[revTPSS] Ge7C (P3m1) (remark: doubtful): N(E) within ~0.2 eV of EF = 0.082 states/eV per atom
[DFT (PBE)] WGeSi (Cmcm), -1% biaxial strain parallel to (010) (remark: doubtful): N(E) within ~0.2 eV of EF = 0.184 states/eV per atom
[DFT (PBEsol)] AlBNP (Pmm2): N(E) within ~0.2 eV of EF = 0.164 states/eV per atom, mean magnitude of the group velocity on the Fermi surface = 8.558 10⁵ m/s
[revPBE] Ir2Cu (I4/mcm), lattice fixed to that of Al2Cu: N(E) within ~0.2 eV of EF = 1.676 states/eV per atom
[WC] FeTe (P6_3/mmc): N(E) within ~0.2 eV of EF = 1.128 states/eV per atom, mean magnitude of the group velocity on the Fermi surface = 2.737 10⁵ m/s, spin polarization near the Fermi level = -44.56 %, largest on-site spin moment = 2.307 μB [expt.: FeTe (P4/nmm): ordered moment = 2.3 μB (for Fe, approximate)]
[DFT (PBEsol)] HfZrGe2Si2 (C2), on the lattice of HfTiGe2Si2: N(E) within ~0.2 eV of EF = 0.302 states/eV per atom
[DFT (PBE)] CdI2-type PtSe2: N(E) within ~0.2 eV of EF = 0.239 states/eV per atom, mean magnitude of the group velocity on the Fermi surface = 4.735 10⁵ m/s
[DFT (PBEsol)] Cu6ZnGe (P-6m2), +2% uniaxial strain along [0001], other dimensions held: N(E) within ~0.2 eV of EF = 0.304 states/eV per atom, E_strain = 3.399 meV per atom, σ (uniaxial, tension positive) = 4.886 GPa
[DFT-LDA] RuPdNi2Ge4 (Pm): N(E) within ~0.2 eV of EF = 0.368 states/eV per atom
[PBE+D3(BJ)] VSTe (P-3m1): N(E) within ~0.2 eV of EF = 0.606 states/eV per atom, spin polarization near the Fermi level = -15.11 %, largest on-site spin moment = 0.563 μB
[r2SCAN meta-GGA] L12 ScPd3 (Pm-3m): N(E) within ~0.2 eV of EF = 0.644 states/eV per atom, mean magnitude of the group velocity on the Fermi surface = 3.846 10⁵ m/s, shear modulus (VRH average) = 65.19 GPa, Hill-averaged Young's modulus = 172.3 GPa, elastic stiffness constant C11 = 215.7 GPa, elastic stiffness constant C12 = 133.5 GPa
[revPBE] VHf2S6, sheet: N(E) within ~0.2 eV of EF = 0.492 states/eV per atom, spin polarization near the Fermi level = 97.91 %, largest on-site spin moment = 1.047 μB
[r2SCAN+rVV10] YCd3 (Fm-3m), pressure: 1 GPa: N(E) within ~0.2 eV of EF = 0.293 states/eV per atom, mean magnitude of the group velocity on the Fermi surface = 9.167 10⁵ m/s
[WC] WMo3N4 (P-6m2), +3.38% shear strain between [11-20] and [1-100]: N(E) within ~0.2 eV of EF = 0.375 states/eV per atom
[DFT-LDA] GaVSn2 (R3m): N(E) within ~0.2 eV of EF = 0.900 states/eV per atom, mean magnitude of the group velocity on the Fermi surface = 3.571 10⁵ m/s
[AM05] Li2HgSn (F-43m) (remark: doubtful): N(E) within ~0.2 eV of EF = 0.120 states/eV per atom
[r2SCAN meta-GGA] FeCoNi (P3m1): N(E) within ~0.2 eV of EF = 0.974 states/eV per atom, mean magnitude of the group velocity on the Fermi surface = 2.977 10⁵ m/s, spin polarization near the Fermi level = -72.82 %, largest on-site spin moment = 2.756 μB
[LAK] PdPt3GeSi3 (Pm), lattice fixed to that of PdNi3GeSi3: N(E) within ~0.2 eV of EF = 0.204 states/eV per atom
[WC] VO (Pm-3m): N(E) within ~0.2 eV of EF = 0.592 states/eV per atom
[r2SCAN meta-GGA] FeB4 (Pnnm), +3% biaxial strain in the (010) plane: N(E) within ~0.2 eV of EF = 0.297 states/eV per atom
[DFT-LDA] ordered HfS0.5SeTe0.5 (P3m1), +1.2% biaxial strain parallel to (0001): N(E) within ~0.2 eV of EF = 0.174 states/eV per atom
[LDA+SOC] VAl3 (I4/mmm), on the lattice of TiAl3: N(E) within ~0.2 eV of EF = 0.251 states/eV per atom, mean magnitude of the group velocity on the Fermi surface = 2.006 10⁵ m/s
[r2SCAN meta-GGA] CoCuIn3 (P3m1): N(E) within ~0.2 eV of EF = 0.369 states/eV per atom
[DFT-LDA] CsCl-type ZnGd: N(E) within ~0.2 eV of EF = 1.055 states/eV per atom, mean magnitude of the group velocity on the Fermi surface = 3.109 10⁵ m/s, spin polarization near the Fermi level = 2.75 %, largest on-site spin moment = 6.881 μB